{"compound": "the aqueous oxidation of the Si-Si bond of SiH2(OH)-SiH3 (a cluster model of silicon) by ClO⁻", "system": "3 further explicit waters, etchant at 1 mol/L, one-step oxidation", "method": "DLPNO-CCSD(T)/CBS//B3LYP-D4 plus ωB97M-V/SMD solvation", "remark": "this method missed its lab check; only the oxidant's O transfer was searched, and its Cl transfer may be much faster", "Gibbs free energy barrier at 25 °C (largest rise from the reactants or any preceding minimum) [kJ mol⁻¹]": 41.6, "log10 of the Eyring rate constant per bond (s⁻¹) at 25 °C and 1 M etchant": 5.5}
{"compound": "oxidative attack of H2O2 together with HCl on the Si–Si bond of the silicon model cluster SiH2(OH)-SiH3 in water", "system": "3 extra explicit H2O, preassociated etchant at 1 mol/L, multistep oxidation", "method": "PBE0-D3(BJ)/SMD//B3LYP-D4", "remark": "this method missed its lab check", "Gibbs free energy barrier at 25 °C (largest rise from the reactants or any preceding minimum) [kJ mol⁻¹]": 81.9, "log10 of the reaction rate per bond in 1/s from the Eyring equation at 25 °C with the preassociated etchant complex at 1 M": -1.6}
{"compound": "the aqueous cleavage of the Si-Si bond of SiH(SiH3)(OH)-SiH3 (a cluster model of silicon) by F⁻ with NH4⁺", "system": "3 further explicit waters, etchant at 1 mol/L, its parts already together, associative path", "method": "PBE0-D3(BJ)/SMD//B3LYP-D4", "remark": "this method missed its lab check", "Gibbs free energy barrier at 25 °C (largest rise from the reactants or any preceding minimum) [kJ mol⁻¹]": 62.2, "log10 of the reaction rate per bond in 1/s from the Eyring equation at 25 °C with the preassociated etchant complex at 1 M": 1.9}
{"compound": "aqueous reaction Si(OH)F2-OH + H2F3⁻ (Si–O bond scission)", "system": "extra explicit waters: 3, etchant: 1 M, mechanism: associative, path: alternative to the lowest found", "method": "DLPNO-CCSD(T)/CBS//B3LYP-D4 plus ωB97M-V/SMD solvation", "remark": "this method missed its lab check", "Gibbs free energy barrier at 25 °C (largest rise from the reactants or any preceding minimum) [kJ mol⁻¹]": 34.0}
{"compound": "F⁻-assisted hydrolysis of the Si–O bond in Si(OSiH3)3-OH (SiO2 cluster model) in aqueous solution", "system": "3 additional explicit water molecules, 1 M etchant, associative mechanism", "method": "ωB97M-V/SMD//B3LYP-D4", "remark": "this method missed its lab check", "Gibbs free energy barrier at 25 °C (largest rise from the reactants or any preceding minimum) [kJ mol⁻¹]": 72.4, "log10 of the Eyring rate constant per bond (s⁻¹) at 25 °C and 1 M etchant": 0.1, "per-bond log_10(k_TST/L mol⁻¹ s⁻¹) at 25 °C in the dilute limit": 0.1}
{"compound": "the aqueous cleavage of the Si-C bond of Si(OH)2F-CH3 (a cluster model of a low-k organosilicate) by NH2O⁻", "system": "3 further explicit waters, etchant at 1 mol/L, an alternative to the lowest path found, associative path", "method": "LC-ωPBE-D3(BJ)/SMD//B3LYP-D4", "remark": "this method missed its lab check", "Gibbs free energy barrier at 25 °C (largest rise from the reactants or any preceding minimum) [kJ mol⁻¹]": 155.1}
{"compound": "aqueous-phase scission of the scandium–nitrogen bond in Sc(OH)F(H2O)-NHSc(OH)2(H2O) (a molecular model for ScN) by H3PO4", "system": "extra explicit H2O: 3, etchant: 1 mol/L, path: alternative to lowest found, mechanism: metal binds incoming group first", "method": "ωB97M-V/SMD//B3LYP-D4", "remark": "this method missed its lab check; the metal has fewer neighbors than in many solids, so may react far more easily than its film; the metal may hold too few waters; ωB97M-V's barriers on metals are below measured ones; forms with a further bridge, which can be much lower, were left out", "Gibbs free energy barrier at 25 °C (largest rise from the reactants or any preceding minimum) [kJ mol⁻¹]": 61.9}
{"compound": "F⁻-induced scission of the Zr–O bond of Zr(OSiH3)2(OH)-OSiH3 (a model cluster for Zr silicate) in water", "system": "extra explicit H2O: 3, etchant: 1 mol/L, path: alternative to lowest found, mechanism: metal binds incoming group first", "method": "r2SCAN-D4/SMD//B3LYP-D4", "remark": "this method missed its lab check; the metal has fewer neighbors than in many solids, so may react far more easily than its film; the metal may hold too few waters; ωB97M-V's barriers on metals are below measured ones; forms with a further bridge, which can be much lower, were left out", "Gibbs free energy barrier at 25 °C (largest rise from the reactants or any preceding minimum) [kJ mol⁻¹]": 71.9}
{"compound": "breaking of the Si-O bond in a cluster model of SiO2, SiF3-OSiH3, on reaction with OH⁻ in the aqueous phase", "system": "extra explicit waters: 6, etchant: 1 M, mechanism: associative, path: alternative to the lowest found", "method": "LC-ωPBE-D3(BJ)/SMD//B3LYP-D4", "remark": "this method missed its lab check; rough, as a constrained structure stands in for a saddle", "Gibbs free energy barrier at 25 °C (largest rise from the reactants or any preceding minimum) [kJ mol⁻¹]": 47.2}
{"compound": "the aqueous cleavage of the Si-Si bond of SiH2(SiH3)-SiH3 (a cluster model of silicon) by HF", "system": "1 further explicit water, etchant at 1 mol/L, associative path", "method": "ωB97M-V/C-PCM//B3LYP-D4", "remark": "this method missed its lab check", "Gibbs free energy barrier at 25 °C (largest rise from the reactants or any preceding minimum) [kJ mol⁻¹]": 176.1, "log10 of the Eyring rate constant per bond (s⁻¹) at 25 °C and 1 M etchant": -18.1}
{"compound": "the aqueous cleavage of the Si-Ge bond of SiH-Ge at a corner of a ten-atom cage cut from silicon and capped with H, as on a (111) face, with Si elsewhere (a cluster model of SiGe) by F⁻", "system": "3 further explicit waters, etchant at 1 mol/L, an alternative to the lowest path found, associative path", "method": "LC-ωPBE-D3(BJ)/SMD//B3LYP-D4", "remark": "this method missed its lab check; rough, as a constrained structure stands in for a saddle; ωB97M-V's barriers for Ge and SiGe are far above those from measured etch rates", "Gibbs free energy barrier at 25 °C (largest rise from the reactants or any preceding minimum) [kJ mol⁻¹]": 116.3}
{"compound": "wet H3PO4 etch of the Si-O bond of Si(OH)3-OAl(OH)3⁻ (Al-silicate cluster)", "system": "extra explicit waters: 3, etchant: 1 M, mechanism: associative, path: alternative to the lowest found", "method": "PBE0-D3(BJ)/SMD//B3LYP-D4", "remark": "this method missed its lab check; the metal has fewer neighbors than in many solids, so may react far more easily than its film; the metal may hold too few waters; forms with a further bridge, which can be much lower, were left out", "Gibbs free energy barrier at 25 °C (largest rise from the reactants or any preceding minimum) [kJ mol⁻¹]": 80.1}
{"compound": "aqueous Si–Si bond cleavage in SiHF2-SiH3 (a cluster model of silicon) by H2O with the assistance of NH3", "system": "3 additional explicit water molecules, 1 M etchant, associative mechanism", "method": "ωB97M-V/C-PCM//B3LYP-D4", "remark": "this method missed its lab check", "Gibbs free energy barrier at 25 °C (largest rise from the reactants or any preceding minimum) [kJ mol⁻¹]": 51.3, "log10 of the Eyring rate constant per bond (s⁻¹) at 25 °C and 1 M etchant": 3.8}
{"compound": "NbO(OH)2–ONbO(OH)2 + H2O (aqueous Nb–O cleavage, Nb2O5 cluster model)", "system": "+3 explicit H2O, pure H2O, hydrolysis", "method": "PBE0-D3(BJ)/SMD//B3LYP-D4", "remark": "this method missed its lab check; the metal has fewer neighbors than in many solids, so may react far more easily than its film; the metal may hold too few waters; ωB97M-V's barriers on metals are below measured ones; forms with a further bridge, which can be much lower, were left out", "Gibbs free energy barrier at 25 °C (largest rise from the reactants or any preceding minimum) [kJ mol⁻¹]": 33.5, "log₁₀(k_TST/s⁻¹) per bond (pure H₂O, 25 °C)": 6.9}
{"compound": "breaking of the Si-N bond by HF2⁻(aq) in SiN_x modeled as the cluster Si(NH2)2(OH)-NHSiH3", "system": "6 additional explicit water molecules, 1 M etchant, associative mechanism", "method": "PBE0-D3(BJ)/SMD//B3LYP-D4", "remark": "this method missed its lab check; probably overstates the barrier, as another protonated group would leave first; a lower path may exist; ωB97M-V's Si-N barriers are far below those from measured etch rates", "Gibbs free energy barrier at 25 °C (largest rise from the reactants or any preceding minimum) [kJ mol⁻¹]": 58.4, "log10 of the Eyring rate constant per bond (s⁻¹) at 25 °C and 1 M etchant": 2.6}
{"compound": "reaction of Si(OSiH3)3–OH (model compound for SiO2) with H3PO4 and the H3O⁺ ion that cleaves the Si–O linkage in water", "system": "associative route in 1 M pre-associated etchant with 3 extra explicit solvent waters", "method": "ωB97M-V/C-PCM//B3LYP-D4", "remark": "this method missed its lab check", "Gibbs free energy barrier at 25 °C (largest rise from the reactants or any preceding minimum) [kJ mol⁻¹]": 77.3, "log10 of the reaction rate per bond in 1/s from the Eyring equation at 25 °C with the preassociated etchant complex at 1 M": -0.8}
{"compound": "Si-N bond breaking by aqueous N(CH3)4⁺/OH⁻ etchant in the Si nitride model cluster Si(NHSiH3)2(NH2)-NH2", "system": "associative route in 1 M pre-associated etchant with 3 extra explicit solvent waters", "method": "ωB97M-V/SMD//B3LYP-D4", "remark": "this method missed its lab check; ωB97M-V's Si-N barriers are far below those from measured etch rates", "Gibbs free energy barrier at 25 °C (largest rise from the reactants or any preceding minimum) [kJ mol⁻¹]": 50.1, "log10 of the reaction rate per bond in 1/s from the Eyring equation at 25 °C with the preassociated etchant complex at 1 M": 4.0}
{"compound": "the aqueous oxidation of the Si-H bond of Si(SiH3)3-H (a cluster model of silicon) by H2O2 with HF", "system": "3 further explicit waters, etchant at 1 mol/L, its parts already together, one-step oxidation", "method": "r2SCAN-D4/SMD//B3LYP-D4", "remark": "this method missed its lab check; another saddle is lower in this method", "Gibbs free energy barrier at 25 °C (largest rise from the reactants or any preceding minimum) [kJ mol⁻¹]": 103.9, "log10 of the reaction rate per bond in 1/s from the Eyring equation at 25 °C with the preassociated etchant complex at 1 M": -5.4}
{"compound": "the aqueous oxidation of the Si-Si bond of Si(OH)-Si at a corner of a ten-atom cage cut from silicon and capped with H, as on a (111) face (a cluster model of silicon) by H2SO5", "system": "3 further explicit waters, etchant at 1 mol/L, its parts already together, multistep oxidation", "method": "ωB97M-V/C-PCM//B3LYP-D4", "remark": "this method missed its lab check", "Gibbs free energy barrier at 25 °C (largest rise from the reactants or any preceding minimum) [kJ mol⁻¹]": 99.2, "log10 of the reaction rate per bond in 1/s from the Eyring equation at 25 °C with the preassociated etchant complex at 1 M": -4.6}
{"compound": "hydrolysis of the Si–Cl bond in Si(SiH3)3–Cl (a cluster model of halogen-etched silicon) in aqueous solution", "system": "direct reaction in pure water with 6 more waters included explicitly, no intermediate adduct", "method": "ωB97M-V/SMD//B3LYP-D4", "remark": "this method missed its lab check", "Gibbs free energy barrier at 25 °C (largest rise from the reactants or any preceding minimum) [kJ mol⁻¹]": 31.7, "log₁₀(k_TST/s⁻¹) per bond (pure H₂O, 25 °C)": 7.2}
{"compound": "the aqueous cleavage of the Si-Si bond of Si(SiH3)(OH)2-SiH3 (a cluster model of silicon) by water", "system": "4 further explicit waters, in pure water, an alternative to the lowest path found, associative path", "method": "ωB97M-V/C-PCM//B3LYP-D4", "remark": "this method missed its lab check", "Gibbs free energy barrier at 25 °C (largest rise from the reactants or any preceding minimum) [kJ mol⁻¹]": 98.2}
{"compound": "Si–C bond cleavage by aqueous F⁻ in the low-k organosilicate cluster model Si(CH3)(OH)2-CH3", "system": "3 additional explicit water molecules, 1 M etchant, associative mechanism", "method": "LC-ωPBE-D3(BJ)/SMD//B3LYP-D4", "remark": "this method missed its lab check", "Gibbs free energy barrier at 25 °C (largest rise from the reactants or any preceding minimum) [kJ mol⁻¹]": 183.6, "log10 of the Eyring rate constant per bond (s⁻¹) at 25 °C and 1 M etchant": -19.4}
{"compound": "F⁻-induced Si–O scission of Si(OH)3-OSi(NH2)3 (SiON cluster model) in water", "system": "3 additional explicit water molecules, 1 M etchant, associative mechanism", "method": "r2SCAN-D4/SMD//B3LYP-D4", "remark": "this method missed its lab check", "Gibbs free energy barrier at 25 °C (largest rise from the reactants or any preceding minimum) [kJ mol⁻¹]": 49.2, "log10 of the Eyring rate constant per bond (s⁻¹) at 25 °C and 1 M etchant": 4.2}
{"compound": "aqueous-phase Si–N bond cleavage by H2O in the silicon nitride model cluster Si(NH2)2(OH)-NHSiH3", "system": "associative reaction in pure water with 4 more waters included explicitly, alternative to the lowest route found", "method": "ωB97M-V/SMD//B3LYP-D4", "remark": "this method missed its lab check; ωB97M-V's Si-N barriers are far below those from measured etch rates", "Gibbs free energy barrier at 25 °C (largest rise from the reactants or any preceding minimum) [kJ mol⁻¹]": 58.4}